Compound	Space group	Case	Theory	Remark	Result
Nb2CN	R-3m	+3.6% biaxial strain in the (0001) plane	SevenNet-l3i5 (machine-learned potential)	-	energy relative to the unstrained cell 30.93 meV/atom; mean in-plane stress, positive in tension 12.01 GPa
WSeS	-	sheet, +0.75% uniaxial strain along a shortest lattice vector	HSE06@PBE	-	computed band gap 2.13 eV
Sc4ZnMgO8	F-43m	-	DFT (PBE)	-	density 3.850 g/cm³; mean distance to the nearest neighbour 2.069 Å; lattice constant a 8.818 Å; mean distance from the Sc site to its 6 nearest neighbours 2.128 Å
Zn2MgO3	Imm2	-	DFT (PBE)	-	static permittivity 8.5
MoWS4	P-6m2	+1.5% biaxial strain in the (0001) plane, other dimensions held	DFT-LDA	doubtful: it includes the strain energy of another functional's geometry	energy relative to the unstrained cell 15.12 meV/atom
MoW2	P-3m1	+1.5% biaxial strain in the (0001) plane	PET-MAD-S 1.6 (machine-learned potential)	-	volume 16.2 Å³ per atom
MnNbSi	P-62m	-	WC	-	net moment 0.21 μB per atom
PdZrSi2	Pmc2_1	-	PET-MAD-S 1.6 (machine-learned potential)	without LO-TO splitting	top optical phonon 344 cm⁻¹